DFT results

We ran PBE on Zn2SSe [P-4m2] (+3% biaxial strain in the (001) plane, other dimensions held) and found that its strain energy per atom is 14.98 meV/atom and its direction-averaged in-plane stress σ$_{ip}$ (positive for tension) is 3.651 GPa.
When D0a Cu$_{3}$Al (+0.5% biaxial strain parallel to (010)) is calculated with PET-OMat-S (machine-learned potential), the strain energy per atom is 0.375 meV/atom and the direction-averaged in-plane stress σ$_{ip}$ (positive for tension) is 1.008 GPa.
We ran MACE-MPA-0 (machine-learned potential) on tetragonal Ba$_{3}$ZrTi$_{2}$O$_{9}$ [P4/mmm] (+1.5% [110]/[001] shear strain) (remark: doubtful: the cells may differ in a second way, such as a distortion that only some of them made, so their differences needn't come from the stated change) and found that its strain energy per atom is -11.01 meV/atom.
When orthorhombic CsPbSnI$_{5}$ [Fmmm] (+1% uniaxial strain parallel to [010]) is calculated with PET-OMAD-S (machine-learned potential), the strain energy per atom is 0.366 meV/atom and the applied uniaxial stress (σ > 0 for tension) is 0.299 GPa.
We ran r²SCAN on monoclinic ZnSnO$_{3}$ [P2/c] (-2% biaxial strain parallel to (001)) and found that its strain energy per atom is 7.387 meV/atom and its direction-averaged in-plane stress σ$_{ip}$ (positive for tension) is -5.463 GPa.
We ran LDA on orthorhombic TiTa [Cmmm] (-1% biaxial strain parallel to (010)) (remark: doubtful: it includes the strain energy of another functional's geometry) and found that its strain energy per atom is -8.132 meV/atom.
When wurtzite LiF [P63mc] (+2% biaxial strain in the (0001) plane) is calculated with PBEsol, the strain energy per atom is 1.290 meV/atom and the direction-averaged in-plane stress σ$_{ip}$ (positive for tension) is 0.985 GPa.
When trigonal InGa$_{2}$PAs$_{2}$ [P3m1] (-2.4% uniaxial strain parallel to [1-100]) is calculated with GFN1-xTB (tight binding), the strain energy per atom is 3.239 meV/atom and the applied uniaxial stress (σ > 0 for tension) is -1.804 GPa.
We ran SevenNet-0 (machine-learned potential) on monoclinic WGeSi [Cm] (+3% uniaxial strain parallel to [010]) and found that its strain energy per atom is 7.145 meV/atom and its applied uniaxial stress (σ > 0 for tension) is 5.316 GPa.
When W3MoS2Se6 [Pm] (-1.5% uniaxial strain along [010]) is calculated with LDA, the strain energy per atom is 2.866 meV/atom and the applied uniaxial stress (σ > 0 for tension) is -3.267 GPa.
We ran PET-OMat-S+D3(BJ) (machine-learned potential) on 2H-SnS2 [P-3m1] (-2.4% biaxial strain in the (0001) plane) and found that its strain energy per atom is 13.76 meV/atom and its direction-averaged in-plane stress σ$_{ip}$ (positive for tension) is -3.948 GPa.
When rhombohedral ScAlN$_{2}$ [R-3m] (-0.5% biaxial strain parallel to (10-10)) is calculated with MACE-MPA-0 (machine-learned potential), the strain energy per atom is 0.777 meV/atom and the direction-averaged in-plane stress σ$_{ip}$ (positive for tension) is -2.522 GPa.
We ran PBEsol on tetragonal Sc$_{3}$InAl$_{3}$N$_{7}$ [I4mm] (+2.25% [110]/[001] shear strain) and found that its strain energy per atom is 2.867 meV/atom and its σ$_{shear}$ is 3.950 GPa.
When hexagonal TaWCo$_{6}$ [P-6m2] (-2.4% biaxial strain parallel to (11-20)) is calculated with MACE-MPA-0 (machine-learned potential), the strain energy per atom is 19.30 meV/atom and the direction-averaged in-plane stress σ$_{ip}$ (positive for tension) is -10.74 GPa.
We ran MACE-MPA-0 (machine-learned potential) on beta-Fe2PO5 [I41/amd] (+2% biaxial strain in the (001) plane) and found that its strain energy per atom is 6.305 meV/atom and its direction-averaged in-plane stress σ$_{ip}$ (positive for tension) is 4.211 GPa.
We ran SevenNet-0 (machine-learned potential) on tetragonal BaCrSb$_{2}$ [I4/mmm] (-1.5% uniaxial strain parallel to [001]) and found that its strain energy per atom is 0.698 meV/atom and its applied uniaxial stress (σ > 0 for tension) is -0.506 GPa.
When trigonal Cd$_{6}$S$_{2}$Se$_{3}$Te [P31m] (-1.2% uniaxial strain parallel to [0001]) is calculated with PBEsol, the strain energy per atom is 0.839 meV/atom and the applied uniaxial stress (σ > 0 for tension) is -0.710 GPa.
When cubic Cs$_{2}$IBr [Fm-3m] (+1.6% biaxial strain parallel to (001)) is calculated with PBE, the strain energy per atom is 1.950 meV/atom and the direction-averaged in-plane stress σ$_{ip}$ (positive for tension) is 0.398 GPa.
We ran PBE on rhombohedral Sc$_{4}$In$_{3}$N$_{7}$ [R-3m] (+2% (0001) biaxial strain, out-of-plane dimension fixed) and found that its strain energy per atom is 12.98 meV/atom and its direction-averaged in-plane stress σ$_{ip}$ (positive for tension) is 8.502 GPa.
When 4H-ZnS [P63mc] (+1.5% biaxial strain in the (0001) plane) is calculated with PET-OMat-S+D3(BJ) (machine-learned potential), the strain energy per atom is 4.101 meV/atom and the direction-averaged in-plane stress σ$_{ip}$ (positive for tension) is 2.234 GPa.
When trigonal Pb$_{2}$SnI$_{6}$ [P-3m1] (+1.5% biaxial strain parallel to (0001)) is calculated with rVV10, the strain energy per atom is 1.533 meV/atom and the direction-averaged in-plane stress σ$_{ip}$ (positive for tension) is 0.390 GPa.
When AlGa3O6 [Cm] (+1% uniaxial strain along [001]) is calculated with GFN1-xTB (tight binding), the strain energy per atom is 0.591 meV/atom and the applied uniaxial stress (σ > 0 for tension) is 1.723 GPa.
We ran PET-OMat-S (machine-learned potential) on orthorhombic Sn$_{2}$GeSi [Pmm2] (+1.5% biaxial strain parallel to (001)) and found that its strain energy per atom is 2.954 meV/atom and its direction-averaged in-plane stress σ$_{ip}$ (positive for tension) is 1.128 GPa.
When cubic CdO [F-43m] (-1.5% biaxial strain parallel to (001)) is calculated with PBEsol, the strain energy per atom is 0.884 meV/atom and the direction-averaged in-plane stress σ$_{ip}$ (positive for tension) is -0.596 GPa.
When trigonal Sn$_{3}$STe$_{2}$ [P-3m1] (-2% uniaxial strain parallel to [0001]) is calculated with SevenNet-0 (machine-learned potential), the strain energy per atom is 0.859 meV/atom and the applied uniaxial stress (σ > 0 for tension) is -0.432 GPa.
When hexagonal Mo$_{3}$InTe$_{3}$ [P6$_{3}$/m] (+1% (11-20) biaxial strain, out-of-plane dimension fixed) is calculated with PBEsol, the strain energy per atom is 2.098 meV/atom and the direction-averaged in-plane stress σ$_{ip}$ (positive for tension) is 1.470 GPa.
When orthorhombic HfTiOs$_{2}$As$_{2}$ [Amm2] (-1% biaxial strain parallel to (100)) is calculated with LDA, the strain energy per atom is 3.900 meV/atom and the direction-averaged in-plane stress σ$_{ip}$ (positive for tension) is -4.041 GPa.
When a sheet of Sb6STe8 (+0.8% biaxial strain in its plane) is calculated with AM05, the strain energy per atom is 0.957 meV/atom and the mean in-plane stress (σ$_{xx}$ + σ$_{yy}$)/2 (negative in compression) is 0.610 N/m.
When TiN (-3% biaxial strain parallel to (001)) is calculated with PET-OMAD-S (machine-learned potential), the strain energy per atom is 37.89 meV/atom and the direction-averaged in-plane stress σ$_{ip}$ (positive for tension) is -23.32 GPa.
When In5AlSb6 [Cm] (+1.5% uniaxial strain along [010], other dimensions held) is calculated with PBE, the strain energy per atom is 1.477 meV/atom and the applied uniaxial stress (σ > 0 for tension) is 0.918 GPa.
When monoclinic NbTi$_{3}$O$_{8}$ [P2/m] (+2% biaxial strain parallel to (010)) is calculated with MACE-MPA-0 (machine-learned potential), the strain energy per atom is 7.784 meV/atom and the direction-averaged in-plane stress σ$_{ip}$ (positive for tension) is 5.456 GPa.
When monoclinic Hg$_{4}$Zn$_{2}$Se$_{3}$Te$_{3}$ [Pm] (+3% (100) biaxial strain, out-of-plane dimension fixed) is calculated with PBEsol, the strain energy per atom is 16.60 meV/atom and the direction-averaged in-plane stress σ$_{ip}$ (positive for tension) is 2.886 GPa.